Calculated properties

DD-PBE0 on HSE06 geometries gives the S_O-W_Hf complex in monoclinic hafnium(IV) oxide (P21/c) (charge 0, spin 1, on the O site with 3 Hf at a mean 2.08 Å, about C1 symmetry, nucleus: Hf with 7 O at 2.04 to 2.25 Å, 3.34 Å from the atom with the most spin) a net unpaired spin inside the atomic Voronoi polyhedron of 0.005 electrons.